compound & symmetry & theory & n(Ti 3d) per atom summed over filled states & centre of gravity of the occupied Ti 3d states with respect to the top of the valence band [eV] & n(Ge 4s) per atom summed over filled states & centre of gravity of the occupied Ge 4s states with respect to the top of the valence band [eV] & n(Ge 4p) per atom summed over filled states & centre of gravity of the occupied Ge 4p states with respect to the top of the valence band [eV] \\
\hline
Ti4Ca4GeSi3O20 & #1 & r2SCAN & 1.9 & -3.05 & 0.5 & -6.90 & 1.0 & -4.04 \\